Simulation summary

1. CaY2SnN (P4/mmm): PBEsol (remark: without LO-TO splitting) top zone-centre optical mode 396 1/cm
2. CoNi2Ga3 (P4/mmm): HSE06 ΔHf -0.31 eV per atom